Calculated properties

Q: What does r²SCAN+rVV10 give for AlOZr₃ (space group #63)?
A: The E_form is -1.4 eV/atom.

Q: What does r²SCAN give for the (21-30) surface of NiAs-type IrSn (space group P63/mmc)?
A: The electron work function is 4.6 eV.

Task: estimate the r²SCAN+rVV10 result for In₃Se₂Te₂ (space group #166).
Answer: bulk modulus B_0 35 GPa

Task: estimate the r²SCAN result for D023 InPd₃.
Answer: bulk modulus B_0 162 GPa

Task: estimate the r²SCAN result for H in an interstitial position (Hᵢ) in CdLaMg₁₁ (space group #12).
Answer: binding energy of a single interstitial H atom 0.18 eV, relaxation volume of one H interstitial 1.3 Å^3 and total magnetic moment of the cell with one extra H atom relative to the pristine cell 0.00 Bohr magnetons

Task: estimate the r²SCAN result for the (10-10) surface of Nb2GaC MAX phase (space group P63/mmc).
Answer: r²SCAN adsorption energy of F -1.875 eV

Q: What does r²SCAN give for IrSiZr (space group #62)?
A: The shear modulus is 120 GPa and the tensile modulus is 304 GPa.

Q: What does r²SCAN give for LiY3Zn2 (space group P-3m1)?
A: The E_form is -0.2 eV/atom.